Simulation summary

[transition-state theory on RPBE with PBEsol's prefactor] lone Co adatom on stepped Pd(111) at the B step (triangular microfacet) (remark: the same calculation in r2SCAN+rVV10 missed its lab check on barriers; the adatom is metastable, as it's lower once it enters or rearranges the surface; the slab's magnetism may be an artefact; the prefactor is assumed, and may be tenfold off): exchange rate per path for step descent at 25 °C = 5.7e+10 s⁻¹, exchange rate per path for step descent at 100 °C = 1.3e+11 s⁻¹
[transition-state theory on r2SCAN+rVV10 with PBEsol's prefactor] a single Ag adatom at a close-packed step of V(110) (remark: this method missed its lab check on barriers; the program warned about an electronic state; the prefactor is assumed, and may be tenfold off): exchange rate per path for step descent at 25 °C = 28000 s⁻¹, exchange rate per path for step descent at 100 °C = 950000 s⁻¹, exchange rate per path for step descent at 250 °C = 5.3e+07 s⁻¹, exchange rate per path for step descent at 400 °C = 5e+08 s⁻¹
[transition-state theory on PBEsol with r2SCAN+rVV10's prefactor] lone Mg adatom at a square-microfaceted A step on Cu(111) (remark: the same calculation in r2SCAN+rVV10 missed its lab check on barriers; the prefactor is assumed, and may be tenfold off): exchange rate per path for step descent at 25 °C = 450 s⁻¹, exchange rate per path for step descent at 100 °C = 39000 s⁻¹, exchange rate per path for step descent at 250 °C = 6.3e+06 s⁻¹, exchange rate per path for step descent at 400 °C = 1e+08 s⁻¹
[transition-state theory on r2SCAN+rVV10 with PBEsol's prefactor] a single Au adatom at an A step (with a square microfacet) of Rh(111) (remark: this method missed its lab check on barriers; the slab's magnetism may be an artefact; the prefactor is assumed, and may be tenfold off): exchange rate per path for step descent at 25 °C = 0.089 s⁻¹, exchange rate per path for step descent at 100 °C = 39 s⁻¹, exchange rate per path for step descent at 250 °C = 39000 s⁻¹, exchange rate per path for step descent at 400 °C = 1.8e+06 s⁻¹
[transition-state theory on RPBE with PBEsol's prefactor] lone Nb adatom on stepped Ti(0001) at the B step (triangular microfacet) (remark: the same calculation in r2SCAN+rVV10 missed its lab check on barriers; the adatom is metastable, as it's lower once it enters or rearranges the surface; the program warned about an electronic state; the prefactor is assumed, and may be tenfold off): exchange rate per path for step descent at 25 °C = 1e+09 s⁻¹, exchange rate per path for step descent at 100 °C = 4.9e+09 s⁻¹, exchange rate per path for step descent at 250 °C = 2.9e+10 s⁻¹, exchange rate per path for step descent at 400 °C = 7.9e+10 s⁻¹
[transition-state theory on PBEsol] lone Zr adatom on stepped Pt(111) at the B step (triangular microfacet) (remark: the same calculation in r2SCAN+rVV10 missed its lab check on barriers; the adatom is metastable, as it's lower once it enters or rearranges the surface; the prefactor is assumed, and may be tenfold off; only a scale, as the barrier is under 3 kT): exchange rate per path for step descent at 25 °C = 2.5e+11 s⁻¹, exchange rate per path for step descent at 100 °C = 4e+11 s⁻¹, exchange rate per path for step descent at 250 °C = 6.9e+11 s⁻¹, exchange rate per path for step descent at 400 °C = 9.4e+11 s⁻¹
[transition-state theory on RPBE with r2SCAN+rVV10's prefactor] single Nb adatom at a close-packed step of Ir(100) (remark: the same calculation in r2SCAN+rVV10 missed its lab check on barriers; the prefactor is assumed, and may be tenfold off): exchange rate per path for step descent at 25 °C = 1e-07 s⁻¹, exchange rate per path for step descent at 100 °C = 0.00083 s⁻¹, exchange rate per path for step descent at 250 °C = 23 s⁻¹, exchange rate per path for step descent at 400 °C = 6900 s⁻¹
[transition-state theory on PBEsol] lone Co adatom at a square-microfaceted A step on Zr(0001) (remark: the same calculation in r2SCAN+rVV10 missed its lab check on barriers; functionals disagree on its spin; the prefactor is assumed, and may be tenfold off): exchange rate per path for step descent at 25 °C = 1.6e+07 s⁻¹, exchange rate per path for step descent at 100 °C = 1.9e+08 s⁻¹, exchange rate per path for step descent at 250 °C = 3.1e+09 s⁻¹, exchange rate per path for step descent at 400 °C = 1.5e+10 s⁻¹